transition-state theory on r2SCAN-D4//PBE0-D3(BJ) gives the gas-phase reaction Sn(iPr)(NMe2)3 → SnH(NMe2)3 + propene (remark: not checked against measurements) a log10 of the first-order rate coefficient at the high-pressure limit, in s⁻¹, at 200 °C of -17.5, a log10 of the first-order rate coefficient at the high-pressure limit, in s⁻¹, at 300 °C of -12.1 and a log10 of the first-order rate coefficient at the high-pressure limit, in s⁻¹, at 400 °C of -8.2.
transition-state theory on PBE0-D3(BJ) predicts that the gas-phase reaction GaMe2(NEtMe) → GaMe2(NHMe) + C2H4 (remark: not checked against measurements) has a log10 of the first-order rate coefficient at the high-pressure limit, in s⁻¹, at 200 °C of -17.4, a log10 of the first-order rate coefficient at the high-pressure limit, in s⁻¹, at 300 °C of -12.0 and a log10 of the first-order rate coefficient at the high-pressure limit, in s⁻¹, at 400 °C of -8.2.
transition-state theory on ωB97M(2)//PBE0-D3(BJ) predicts that the gas-phase reaction ZnH(tBu) → ZnH2 + Me2C=CH2 (remark: not checked against measurements) has a log10 of the first-order rate coefficient at the high-pressure limit, in s⁻¹, at 200 °C of -7.6, a log10 of the first-order rate coefficient at the high-pressure limit, in s⁻¹, at 300 °C of -3.9 and a log10 of the first-order rate coefficient at the high-pressure limit, in s⁻¹, at 400 °C of -1.2.
transition-state theory on r2SCAN-D4//PBE0-D3(BJ) predicts that the gas-phase reaction BiH2(OEt) → BiH3 + MeCHO (remark: not checked against measurements) has a log10 of the first-order rate coefficient at the high-pressure limit, in s⁻¹, at 200 °C of -7.6, a log10 of the first-order rate coefficient at the high-pressure limit, in s⁻¹, at 300 °C of -3.9 and a log10 of the first-order rate coefficient at the high-pressure limit, in s⁻¹, at 400 °C of -1.3.
transition-state theory on r2SCAN-D4//PBE0-D3(BJ) predicts that the gas-phase reaction SnCl3(NHEt) → SnCl3(NH2) + C2H4 (remark: not checked against measurements) has a log10 of the first-order rate coefficient at the high-pressure limit, in s⁻¹, at 200 °C of -13.1, a log10 of the first-order rate coefficient at the high-pressure limit, in s⁻¹, at 300 °C of -8.5 and a log10 of the first-order rate coefficient at the high-pressure limit, in s⁻¹, at 400 °C of -5.2.
transition-state theory on ωB97M(2)//PBE0-D3(BJ) gives the gas-phase reaction SnH3(nPr) → SnH4 + propene (remark: not checked against measurements) a log10 of the first-order rate coefficient at the high-pressure limit, in s⁻¹, at 200 °C of -24.1, a log10 of the first-order rate coefficient at the high-pressure limit, in s⁻¹, at 300 °C of -17.5 and a log10 of the first-order rate coefficient at the high-pressure limit, in s⁻¹, at 400 °C of -12.9.
transition-state theory on CCSD(T)//ωB97M-V predicts that the gas-phase reaction In(OEt) → InH + MeCHO (remark: not checked against measurements; the saddle lies below the separated products) has a log10 of the first-order rate coefficient at the high-pressure limit, in s⁻¹, at 200 °C of -1.5, a log10 of the first-order rate coefficient at the high-pressure limit, in s⁻¹, at 300 °C of 1.2 and a log10 of the first-order rate coefficient at the high-pressure limit, in s⁻¹, at 400 °C of 3.1.
transition-state theory on r2SCAN-D4//PBE0-D3(BJ) predicts that the gas-phase reaction Te(NHtBu)2 → Te(NH2)(NHtBu) + Me2C=CH2 (remark: not checked against measurements) has a log10 of the first-order rate coefficient at the high-pressure limit, in s⁻¹, at 200 °C of -12.8, a log10 of the first-order rate coefficient at the high-pressure limit, in s⁻¹, at 300 °C of -8.2 and a log10 of the first-order rate coefficient at the high-pressure limit, in s⁻¹, at 400 °C of -5.0.
transition-state theory on PBE0-D3(BJ) predicts that the gas-phase reaction Zn(nPr)2 → ZnH(nPr) + propene (remark: not checked against measurements) has a log10 of the first-order rate coefficient at the high-pressure limit, in s⁻¹, at 200 °C of -6.4, a log10 of the first-order rate coefficient at the high-pressure limit, in s⁻¹, at 300 °C of -2.9 and a log10 of the first-order rate coefficient at the high-pressure limit, in s⁻¹, at 400 °C of -0.4.
transition-state theory on ωB97M(2)//PBE0-D3(BJ) predicts that the gas-phase reaction SbH2(NEt2) → SbH + HNEt2 (remark: not checked against measurements; the products need a change of spin) has a log10 of the first-order rate coefficient at the high-pressure limit, in s⁻¹, at 200 °C of -4.9, a log10 of the first-order rate coefficient at the high-pressure limit, in s⁻¹, at 300 °C of -1.8 and a log10 of the first-order rate coefficient at the high-pressure limit, in s⁻¹, at 400 °C of 0.5.
transition-state theory on ωB97M(2)//PBE0-D3(BJ) gives the gas-phase reaction SiMe3(OtBu) → SiMe3(OH) + Me2C=CH2 (remark: not checked against measurements) a log10 of the first-order rate coefficient at the high-pressure limit, in s⁻¹, at 200 °C of -12.8, a log10 of the first-order rate coefficient at the high-pressure limit, in s⁻¹, at 300 °C of -8.2 and a log10 of the first-order rate coefficient at the high-pressure limit, in s⁻¹, at 400 °C of -4.8.
transition-state theory on ωB97M(2)//PBE0-D3(BJ) predicts that the gas-phase reaction GeH3F → GeH2 + HF (remark: not checked against measurements) has a log10 of the first-order rate coefficient at the high-pressure limit, in s⁻¹, at 200 °C of -15.0, a log10 of the first-order rate coefficient at the high-pressure limit, in s⁻¹, at 300 °C of -9.9 and a log10 of the first-order rate coefficient at the high-pressure limit, in s⁻¹, at 400 °C of -6.3.
transition-state theory on ωB97M(2)//PBE0-D3(BJ) predicts that the gas-phase reaction Hf(NHiPr)(NMe2)3 → Hf(NH2)(NMe2)3 + propene (remark: not checked against measurements) has a log10 of the first-order rate coefficient at the high-pressure limit, in s⁻¹, at 200 °C of -19.1, a log10 of the first-order rate coefficient at the high-pressure limit, in s⁻¹, at 300 °C of -13.5 and a log10 of the first-order rate coefficient at the high-pressure limit, in s⁻¹, at 400 °C of -9.5.
transition-state theory on ωB97M(2)//PBE0-D3(BJ) gives the gas-phase reaction Hf(NMe2)3(OEt) → Hf(NMe2)3(OH) + C2H4 (remark: not checked against measurements) a log10 of the first-order rate coefficient at the high-pressure limit, in s⁻¹, at 200 °C of -17.9, a log10 of the first-order rate coefficient at the high-pressure limit, in s⁻¹, at 300 °C of -12.4 and a log10 of the first-order rate coefficient at the high-pressure limit, in s⁻¹, at 400 °C of -8.6.
transition-state theory on ωB97M(2)//PBE0-D3(BJ) predicts that the gas-phase reaction Nb(NtBu)(NEt2)3 → Nb(NtBu)H(NEt2)2 + EtN=CHMe (remark: not checked against measurements; the saddle lies below the separated products) has a log10 of the first-order rate coefficient at the high-pressure limit, in s⁻¹, at 200 °C of -5.6, a log10 of the first-order rate coefficient at the high-pressure limit, in s⁻¹, at 300 °C of -2.3 and a log10 of the first-order rate coefficient at the high-pressure limit, in s⁻¹, at 400 °C of 0.0.
transition-state theory on CCSD(T)//PBE0-D3(BJ) gives the gas-phase reaction TaCl4(NHMe) → TaHCl4 + HN=CH2 (remark: not checked against measurements; the saddle lies below the separated products) a log10 of the first-order rate coefficient at the high-pressure limit, in s⁻¹, at 200 °C of -8.1, a log10 of the first-order rate coefficient at the high-pressure limit, in s⁻¹, at 300 °C of -4.4 and a log10 of the first-order rate coefficient at the high-pressure limit, in s⁻¹, at 400 °C of -1.8.